{"formula": "gas-phase reaction [Ga(NMe2)]2 → 2 Ga(NMe2)", "xc": "a collision-limit estimate on ωB97M(2)//PBE0-D3(BJ)", "remark": "not checked against measurements", "log10 of the upper limit to the high-pressure-limit rate constant (s⁻¹) at 200 °C": 9.0, "log10 of the upper limit to the high-pressure-limit rate constant (s⁻¹) at 300 °C": 10.6, "log10 of the upper limit to the high-pressure-limit rate constant (s⁻¹) at 400 °C": 11.7}
{"formula": "the gas-phase reaction [V(OEt)4]2 → 2 V(OEt)4", "xc": "a collision-limit estimate on r2SCAN-D4//PBE0-D3(BJ)", "remark": "not checked against measurements; a ground state's spin is unsure; at the collision or kT/h limit", "log10 of the upper limit to the high-pressure-limit rate constant (s⁻¹) at 400 °C": 13.1}
{"formula": "gas-phase reaction GaMe3(NHMe2) → GaMe3 + HNMe2", "xc": "a collision-limit estimate on CCSD(T)//PBE0-D3(BJ)", "remark": "not checked against measurements", "log10 of the upper limit to the high-pressure-limit rate constant (s⁻¹) at 200 °C": 8.6, "log10 of the upper limit to the high-pressure-limit rate constant (s⁻¹) at 300 °C": 10.2, "log10 of the upper limit to the high-pressure-limit rate constant (s⁻¹) at 400 °C": 11.4}
{"formula": "gas-phase reaction W(CO)5(PF3) → W(CO)4(PF3) + CO", "xc": "a collision-limit estimate on CCSD(T)//PBE0-D3(BJ)", "remark": "not checked against measurements", "log10 of the upper limit to the high-pressure-limit rate constant (s⁻¹) at 200 °C": -3.1, "log10 of the upper limit to the high-pressure-limit rate constant (s⁻¹) at 300 °C": 0.5, "log10 of the upper limit to the high-pressure-limit rate constant (s⁻¹) at 400 °C": 3.0}
{"formula": "gas-phase reaction Ge(MeCp)2 → Ge(MeCp) + MeCp", "xc": "a collision-limit estimate on PBE0-D3(BJ)", "remark": "not checked against measurements", "log10 of the upper limit to the high-pressure-limit rate constant (s⁻¹) at 200 °C": -8.3, "log10 of the upper limit to the high-pressure-limit rate constant (s⁻¹) at 300 °C": -3.3, "log10 of the upper limit to the high-pressure-limit rate constant (s⁻¹) at 400 °C": 0.2}
{"formula": "gas-phase reaction InMe3(SMe2) → InMe3 + Me2S", "xc": "a collision-limit estimate on ωB97M(2)//PBE0-D3(BJ)", "remark": "not checked against measurements", "log10 of the upper limit to the high-pressure-limit rate constant (s⁻¹) at 200 °C": 11.6, "log10 of the upper limit to the high-pressure-limit rate constant (s⁻¹) at 300 °C": 12.6}
{"formula": "gas-phase reaction PF3 → PF2 + F", "xc": "a collision-limit estimate on PBE0-D3(BJ)", "remark": "not checked against measurements", "log10 of the upper limit to the high-pressure-limit rate constant (s⁻¹) at 200 °C": -40.5, "log10 of the upper limit to the high-pressure-limit rate constant (s⁻¹) at 300 °C": -30.3, "log10 of the upper limit to the high-pressure-limit rate constant (s⁻¹) at 400 °C": -23.2}
{"formula": "the gas-phase reaction AgCl(C2H4) → AgCl + C2H4", "xc": "a collision-limit estimate on PBE0-D3(BJ)", "remark": "not checked against measurements", "log10 of the upper limit to the high-pressure-limit rate constant (s⁻¹) at 200 °C": 4.6, "log10 of the upper limit to the high-pressure-limit rate constant (s⁻¹) at 300 °C": 6.8, "log10 of the upper limit to the high-pressure-limit rate constant (s⁻¹) at 400 °C": 8.3}
{"formula": "gas-phase reaction SnMe3(CF3) → SnMe3 + CF3", "xc": "a collision-limit estimate on ωB97M(2)//PBE0-D3(BJ)", "remark": "not checked against measurements", "log10 of the upper limit to the high-pressure-limit rate constant (s⁻¹) at 200 °C": -14.1, "log10 of the upper limit to the high-pressure-limit rate constant (s⁻¹) at 300 °C": -8.3, "log10 of the upper limit to the high-pressure-limit rate constant (s⁻¹) at 400 °C": -4.2}
{"formula": "gas-phase reaction Hf(OMe)3(OEt) → Hf(OMe)3 + OEt", "xc": "a collision-limit estimate on CCSD(T)//PBE0-D3(BJ)", "remark": "not checked against measurements", "log10 of the upper limit to the high-pressure-limit rate constant (s⁻¹) at 200 °C": -34.0, "log10 of the upper limit to the high-pressure-limit rate constant (s⁻¹) at 300 °C": -24.3, "log10 of the upper limit to the high-pressure-limit rate constant (s⁻¹) at 400 °C": -17.4}
{"formula": "gas-phase reaction B(CH2tBu)Cl2 → BCl2 + CH2tBu", "xc": "a collision-limit estimate on r2SCAN-D4//PBE0-D3(BJ)", "remark": "not checked against measurements", "log10 of the upper limit to the high-pressure-limit rate constant (s⁻¹) at 200 °C": -22.9, "log10 of the upper limit to the high-pressure-limit rate constant (s⁻¹) at 300 °C": -15.3, "log10 of the upper limit to the high-pressure-limit rate constant (s⁻¹) at 400 °C": -10.0}
{"formula": "gas-phase reaction Hf(SiMe3)4 → Hf(SiMe3)3 + SiMe3", "xc": "a collision-limit estimate on ωB97M-V//PBE0-D3(BJ)", "remark": "not checked against measurements", "log10 of the upper limit to the high-pressure-limit rate constant (s⁻¹) at 200 °C": -9.0, "log10 of the upper limit to the high-pressure-limit rate constant (s⁻¹) at 300 °C": -3.9, "log10 of the upper limit to the high-pressure-limit rate constant (s⁻¹) at 400 °C": -0.3}
{"formula": "gas-phase reaction BMe2(OtBu) → BMe2 + OtBu", "xc": "a collision-limit estimate on r2SCAN-D4//PBE0-D3(BJ)", "remark": "not checked against measurements", "log10 of the upper limit to the high-pressure-limit rate constant (s⁻¹) at 200 °C": -38.0, "log10 of the upper limit to the high-pressure-limit rate constant (s⁻¹) at 300 °C": -27.9, "log10 of the upper limit to the high-pressure-limit rate constant (s⁻¹) at 400 °C": -20.8}
{"formula": "gas-phase reaction WO2(NMe2)2 → WO2(NMe2) + NMe2", "xc": "a collision-limit estimate on ωB97M(2)//PBE0-D3(BJ)", "remark": "not checked against measurements", "log10 of the upper limit to the high-pressure-limit rate constant (s⁻¹) at 200 °C": -21.1, "log10 of the upper limit to the high-pressure-limit rate constant (s⁻¹) at 300 °C": -13.9, "log10 of the upper limit to the high-pressure-limit rate constant (s⁻¹) at 400 °C": -8.9}
{"formula": "gas-phase reaction InH3(NH3) → InH3 + NH3", "xc": "a collision-limit estimate on ωB97M-V//PBE0-D3(BJ)", "remark": "not checked against measurements", "log10 of the upper limit to the high-pressure-limit rate constant (s⁻¹) at 200 °C": 8.4, "log10 of the upper limit to the high-pressure-limit rate constant (s⁻¹) at 300 °C": 9.7, "log10 of the upper limit to the high-pressure-limit rate constant (s⁻¹) at 400 °C": 10.6}
{"formula": "the gas-phase reaction Ru(CO)4(SMe2) → Ru(CO)3(SMe2) + CO", "xc": "a collision-limit estimate on CCSD(T)//PBE0-D3(BJ)", "remark": "not checked against measurements", "log10 of the upper limit to the high-pressure-limit rate constant (s⁻¹) at 200 °C": 6.0, "log10 of the upper limit to the high-pressure-limit rate constant (s⁻¹) at 300 °C": 8.0, "log10 of the upper limit to the high-pressure-limit rate constant (s⁻¹) at 400 °C": 9.5}
{"formula": "the gas-phase reaction AsMe2(NH2) → AsMe2 + NH2", "xc": "a collision-limit estimate on ωB97M-V//PBE0-D3(BJ)", "remark": "not checked against measurements", "log10 of the upper limit to the high-pressure-limit rate constant (s⁻¹) at 200 °C": -13.7, "log10 of the upper limit to the high-pressure-limit rate constant (s⁻¹) at 300 °C": -8.2, "log10 of the upper limit to the high-pressure-limit rate constant (s⁻¹) at 400 °C": -4.3}
{"formula": "gas-phase reaction BCl2(OH) → BCl2 + OH", "xc": "a collision-limit estimate on PBE0-D3(BJ)", "remark": "not checked against measurements", "log10 of the upper limit to the high-pressure-limit rate constant (s⁻¹) at 200 °C": -47.8, "log10 of the upper limit to the high-pressure-limit rate constant (s⁻¹) at 300 °C": -36.3, "log10 of the upper limit to the high-pressure-limit rate constant (s⁻¹) at 400 °C": -28.2}
{"formula": "gas-phase reaction Hf(CH2Ph)Cl3 → HfCl3 + CH2Ph", "xc": "a collision-limit estimate on r2SCAN-D4//PBE0-D3(BJ)", "remark": "not checked against measurements", "log10 of the upper limit to the high-pressure-limit rate constant (s⁻¹) at 200 °C": -9.7, "log10 of the upper limit to the high-pressure-limit rate constant (s⁻¹) at 300 °C": -4.7, "log10 of the upper limit to the high-pressure-limit rate constant (s⁻¹) at 400 °C": -1.1}
{"formula": "gas-phase reaction GaMe2(CH2SiMe3) → GaMe2 + CH2SiMe3", "xc": "a collision-limit estimate on PBE0-D3(BJ)", "remark": "not checked against measurements", "log10 of the upper limit to the high-pressure-limit rate constant (s⁻¹) at 200 °C": -15.1, "log10 of the upper limit to the high-pressure-limit rate constant (s⁻¹) at 300 °C": -9.0, "log10 of the upper limit to the high-pressure-limit rate constant (s⁻¹) at 400 °C": -4.8}
{"formula": "the gas-phase reaction Ge(acac)2 → Ge(acac) + acac", "case": "acac: acetylacetonato", "xc": "a collision-limit estimate on ωB97M-V//PBE0-D3(BJ)", "remark": "not checked against measurements", "log10 of the upper limit to the high-pressure-limit rate constant (s⁻¹) at 200 °C": -18.1, "log10 of the upper limit to the high-pressure-limit rate constant (s⁻¹) at 300 °C": -11.3, "log10 of the upper limit to the high-pressure-limit rate constant (s⁻¹) at 400 °C": -6.6}
{"formula": "the gas-phase reaction Ti(CF3)(OMe)3 → Ti(CF3)(OMe)2 + OMe", "xc": "a collision-limit estimate on ωB97M-V//PBE0-D3(BJ)", "remark": "not checked against measurements; unsure, as CCSD(T) disagrees; a species has a lower, rearranged form", "log10 of the upper limit to the high-pressure-limit rate constant (s⁻¹) at 200 °C": -22.8, "log10 of the upper limit to the high-pressure-limit rate constant (s⁻¹) at 300 °C": -15.4, "log10 of the upper limit to the high-pressure-limit rate constant (s⁻¹) at 400 °C": -10.1}
{"formula": "the gas-phase reaction Si(CF3)Cl3 → Si(CF3)Cl2 + Cl", "xc": "a collision-limit estimate on ωB97M-V//PBE0-D3(BJ)", "remark": "not checked against measurements", "log10 of the upper limit to the high-pressure-limit rate constant (s⁻¹) at 200 °C": -33.9, "log10 of the upper limit to the high-pressure-limit rate constant (s⁻¹) at 300 °C": -24.9, "log10 of the upper limit to the high-pressure-limit rate constant (s⁻¹) at 400 °C": -18.6}
{"formula": "the gas-phase reaction LaCl → La + Cl", "xc": "a collision-limit estimate on ωB97M-V//PBE0-D3(BJ)", "remark": "not checked against measurements; spin-contaminated; a ground state's spin is unsure; spin-orbit coupling is treated only roughly", "log10 of the upper limit to the high-pressure-limit rate constant (s⁻¹) at 200 °C": -41.0, "log10 of the upper limit to the high-pressure-limit rate constant (s⁻¹) at 300 °C": -31.3, "log10 of the upper limit to the high-pressure-limit rate constant (s⁻¹) at 400 °C": -24.5}